DFT results

crystal & space group & method & result \\
\hline
C6H12N2O8S2 & P-1 & r2SCAN+rVV10 & 2p orbital population per N atom (occupied states) 3.9; normalized first moment of the occupied N 2p projected density of states about the VBM -7.32 eV; 3p orbital population per S atom (occupied states) 1.3; normalized first moment of the occupied S 3p projected density of states about the VBM -6.46 eV \\
Ca2AgAu3Ge4 & P-4m2 & r²SCAN & 4p orbital population per Ge atom (occupied states) 3.2; occupied Ge 4p band center relative to the Fermi level -3.23 eV \\
NiCuAl & Pnma & r²SCAN & 3d orbital population per Ni atom (occupied states) 9.0; occupied Ni 3d band center relative to the Fermi level -1.93 eV; 3d orbital population per Cu atom (occupied states) 9.7; occupied Cu 3d band center relative to the Fermi level -3.62 eV; 3p orbital population per Al atom (occupied states) 2.6; occupied Al 3p band center relative to the Fermi level -4.27 eV \\
Al$_2$CuS$_4$ & Fd$\bar{3}$m & r²SCAN & 3d orbital population per Cu atom (occupied states) 9.6; occupied Cu 3d band center relative to the Fermi level -2.09 eV; 3p orbital population per Al atom (occupied states) 1.7; 3p orbital population per S atom (occupied states) 4.7; occupied S 3p band center relative to the Fermi level -2.93 eV \\
BaZn & Pm$\bar{3}$m & r²SCAN & 5p orbital population per Ba atom (occupied states) 6.0; occupied Ba 5p band center relative to the Fermi level -14.09 eV; 3d orbital population per Zn atom (occupied states) 10; occupied Zn 3d band center relative to the Fermi level -7.20 eV \\
distrontium rhodate & I4$_1$/acd & r²SCAN & 4d orbital population per Rh atom (occupied states) 7.0; occupied Rh 4d band center relative to the Fermi level -3.51 eV; 2p orbital population per O atom (occupied states) 5.1; occupied O 2p band center relative to the Fermi level -3.01 eV \\
Co$_6$VZn$_5$ & Cmmm & r²SCAN & 3d orbital population per V atom (occupied states) 4.0; occupied V 3d band center relative to the Fermi level -2.25 eV; 3d orbital population per Co atom (occupied states) 8.0; occupied Co 3d band center relative to the Fermi level -1.90 eV; 3d orbital population per Zn atom (occupied states) 10; occupied Zn 3d band center relative to the Fermi level -7.24 eV \\
MgRaSb$_2$Sr & Cmc2$_1$ & r2SCAN+rVV10 & 5s orbital population per Sb atom (occupied states) 1.8; normalized first moment of the occupied Sb 5s projected density of states about the VBM -8.40 eV; 5p orbital population per Sb atom (occupied states) 4.9; normalized first moment of the occupied Sb 5p projected density of states about the VBM -1.50 eV \\
Br$_6$NiRa$_2$ & P2$_1$/c & r2SCAN+U+rVV10 & 3d orbital population per Ni atom (occupied states) 8.3; normalized first moment of the occupied Ni 3d projected density of states about the VBM -3.30 eV; 4p orbital population per Br atom (occupied states) 5.7; normalized first moment of the occupied Br 4p projected density of states about the VBM -1.77 eV \\
La3BiCu2O8 & P4mm & r2SCAN+U & 5d orbital population per La atom (occupied states) 1.2; normalized first moment of the occupied La 5d projected density of states about the VBM -2.39 eV; 4f orbital population per La atom (occupied states) 0.2; normalized first moment of the occupied La 4f projected density of states about the VBM -1.33 eV; 6s orbital population per Bi atom (occupied states) 1.8; normalized first moment of the occupied Bi 6s projected density of states about the VBM -8.03 eV \\
ordered LaPd$_2$Sn$_{0.5}$Si$_{1.5}$ & P$\bar{4}$m2 & r²SCAN & 5s orbital population per Sn atom (occupied states) 1.3; occupied Sn 5s band center relative to the Fermi level -7.86 eV; 5p orbital population per Sn atom (occupied states) 2.6; occupied Sn 5p band center relative to the Fermi level -3.38 eV; 3p orbital population per Si atom (occupied states) 2.8; occupied Si 3p band center relative to the Fermi level -3.15 eV \\
CaGa$_4$Pd & Pmma & r²SCAN & 4d orbital population per Pd atom (occupied states) 9.2; occupied Pd 4d band center relative to the Fermi level -4.43 eV; 4s orbital population per Ga atom (occupied states) 1.2; occupied Ga 4s band center relative to the Fermi level -6.49 eV; 4p orbital population per Ga atom (occupied states) 2.2; occupied Ga 4p band center relative to the Fermi level -3.67 eV \\
CsI$_6$Li$_2$Sc & R$\bar{3}$ & r2SCAN+rVV10 & 5p orbital population per Cs atom (occupied states) 6.0; normalized first moment of the occupied Cs 5p projected density of states about the VBM -7.61 eV; 3d orbital population per Sc atom (occupied states) 1.6; 5p orbital population per I atom (occupied states) 5.5; normalized first moment of the occupied I 5p projected density of states about the VBM -1.38 eV \\
C$_{18}$H$_8$B$_2$N$_4$S$_4$ & P$\bar{1}$ & r2SCAN+rVV10 & 2p orbital population per C atom (occupied states) 2.7; normalized first moment of the occupied C 2p projected density of states about the VBM -4.97 eV; 1s orbital population per H atom (occupied states) 0.7; normalized first moment of the occupied H 1s projected density of states about the VBM -5.56 eV; 2p orbital population per B atom (occupied states) 2.0; normalized first moment of the occupied B 2p projected density of states about the VBM -3.17 eV \\
VCrB4 & P6/mmm & r²SCAN & 3d orbital population per V atom (occupied states) 3.9; occupied V 3d band center relative to the Fermi level -3.20 eV; 3d orbital population per Cr atom (occupied states) 5.0; occupied Cr 3d band center relative to the Fermi level -2.54 eV; 2p orbital population per B atom (occupied states) 2.6; occupied B 2p band center relative to the Fermi level -5.90 eV \\
CsF$_6$TlZr & P312 & r²SCAN & 5p orbital population per Cs atom (occupied states) 6.0; normalized first moment of the occupied Cs 5p projected density of states about the VBM -5.25 eV; 6s orbital population per Tl atom (occupied states) 1.9; normalized first moment of the occupied Tl 6s projected density of states about the VBM -1.43 eV; 6p orbital population per Tl atom (occupied states) 0.3; normalized first moment of the occupied Tl 6p projected density of states about the VBM -2.66 eV \\
CuHfRhZr & F$\bar{4}$3m & r²SCAN & 3d orbital population per Cu atom (occupied states) 9.6; occupied Cu 3d band center relative to the Fermi level -3.55 eV \\
Ni3RhTe8 & C2/m & r2SCAN+rVV10 & 5p orbital population per Te atom (occupied states) 4.2; occupied Te 5p band center relative to the Fermi level -3.57 eV \\
Ba2YHfO6 & Fm-3m & r²SCAN & 5p orbital population per Ba atom (occupied states) 5.9; occupied Ba 5p band center relative to the Fermi level -10.84 eV; 4d orbital population per Y atom (occupied states) 1.3; occupied Y 4d band center relative to the Fermi level -2.09 eV; 5d orbital population per Hf atom (occupied states) 1.8; occupied Hf 5d band center relative to the Fermi level -2.46 eV \\
BaGe$_2$PdSn & I4mm & r²SCAN & 5p orbital population per Sn atom (occupied states) 2.8; occupied Sn 5p band center relative to the Fermi level -3.02 eV; 4s orbital population per Ge atom (occupied states) 1.6; occupied Ge 4s band center relative to the Fermi level -8.12 eV; 4p orbital population per Ge atom (occupied states) 2.9; occupied Ge 4p band center relative to the Fermi level -2.83 eV \\
BaIn$_9$Ru$_2$ & P6/mmm & r²SCAN & 5p orbital population per Ba atom (occupied states) 6.0; occupied Ba 5p band center relative to the Fermi level -14.42 eV; 4d orbital population per Ru atom (occupied states) 7.6; occupied Ru 4d band center relative to the Fermi level -1.90 eV; 5s orbital population per In atom (occupied states) 1.1; occupied In 5s band center relative to the Fermi level -5.36 eV \\
Y4Mg3Cu2 & C2/m & r²SCAN & 4d orbital population per Y atom (occupied states) 2.4; occupied Y 4d band center relative to the Fermi level -1.34 eV; 3d orbital population per Cu atom (occupied states) 9.7; occupied Cu 3d band center relative to the Fermi level -3.33 eV \\
Ca$_2$IrO$_6$Rh & C2/m & r²SCAN & 4d orbital population per Rh atom (occupied states) 7.1; occupied Rh 4d band center relative to the Fermi level -3.13 eV; 5d orbital population per Ir atom (occupied states) 6.6; occupied Ir 5d band center relative to the Fermi level -3.90 eV; 2p orbital population per O atom (occupied states) 5.0; occupied O 2p band center relative to the Fermi level -4.04 eV \\
Ir$_3$Mg$_2$Sn & Cmmm & r²SCAN & 5d orbital population per Ir atom (occupied states) 8.4; occupied Ir 5d band center relative to the Fermi level -2.57 eV; 5s orbital population per Sn atom (occupied states) 1.3; occupied Sn 5s band center relative to the Fermi level -9.00 eV; 5p orbital population per Sn atom (occupied states) 2.8; occupied Sn 5p band center relative to the Fermi level -4.78 eV \\
Ag$_2$F$_3$Na & Pmmn & r²SCAN & 4d orbital population per Ag atom (occupied states) 9.9; normalized first moment of the occupied Ag 4d projected density of states about the VBM -1.54 eV; 2p orbital population per F atom (occupied states) 5.7; normalized first moment of the occupied F 2p projected density of states about the VBM -3.67 eV \\
TiV$_5$W$_6$ & Immm & r²SCAN & 3d orbital population per Ti atom (occupied states) 3.0; occupied Ti 3d band center relative to the Fermi level -1.60 eV; 3d orbital population per V atom (occupied states) 3.9; occupied V 3d band center relative to the Fermi level -1.59 eV; 5d orbital population per W atom (occupied states) 5.1; occupied W 5d band center relative to the Fermi level -2.12 eV \\
B$_6$Ni$_3$Yb$_2$ & Cmmm & r²SCAN & 2p orbital population per B atom (occupied states) 2.5; occupied B 2p band center relative to the Fermi level -4.16 eV \\
CaGePdZn$_2$ & Imm2 & r²SCAN & 4p orbital population per Ge atom (occupied states) 3.8; occupied Ge 4p band center relative to the Fermi level -2.82 eV \\
Al$_2$MgS$_2$Se$_2$ & R$\bar{3}$m & r2SCAN+rVV10 & 3p orbital population per Al atom (occupied states) 1.6; 4p orbital population per Se atom (occupied states) 4.6; normalized first moment of the occupied Se 4p projected density of states about the VBM -2.86 eV; 3p orbital population per S atom (occupied states) 5.1; normalized first moment of the occupied S 3p projected density of states about the VBM -1.93 eV \\
GaRh$_4$Si$_3$ & R3 & r²SCAN & 4d orbital population per Rh atom (occupied states) 8.4; occupied Rh 4d band center relative to the Fermi level -3.25 eV; 4s orbital population per Ga atom (occupied states) 1.1; occupied Ga 4s band center relative to the Fermi level -7.63 eV; 4p orbital population per Ga atom (occupied states) 2.1; occupied Ga 4p band center relative to the Fermi level -4.66 eV \\
Ag$_5$Al$_3$ & P1 & r²SCAN & 4d orbital population per Ag atom (occupied states) 9.8; occupied Ag 4d band center relative to the Fermi level -5.64 eV; 3p orbital population per Al atom (occupied states) 2.6; occupied Al 3p band center relative to the Fermi level -3.97 eV \\
Al$_5$NiZr$_2$ & Pbam & r²SCAN & 4d orbital population per Zr atom (occupied states) 3.5; occupied Zr 4d band center relative to the Fermi level -2.31 eV; 3d orbital population per Ni atom (occupied states) 8.9; occupied Ni 3d band center relative to the Fermi level -1.64 eV; 3p orbital population per Al atom (occupied states) 2.1; occupied Al 3p band center relative to the Fermi level -3.36 eV \\